Compound & System & Method & Remark & O 1s binding energy shift with respect to the same atom without the defect [eV] \\
\hline
orthorhombic Hf0.5Zr0.5O2 between TiN(111) electrodes with 5.6 more O per nm² & O atom (bonded to 3 Ti at 2.17 to 2.27 Å and 2 Zr at 2.18 to 2.43 Å; 3.3 Å from the defect's centre; 1.4 Å outside the electrode's outer plane that the polarization points away from) at Cl on O's site (1.6 Å into the orthorhombic Hf0.5Zr0.5O2 from the electrode's outer plane that the polarization points away from) in a stack & LAK ΔSCF on r2SCAN geometries & atoms' shifts narrowly missed their lab check; one small model of the interface; the oxide has a head-to-head domain wall & 0.25 \\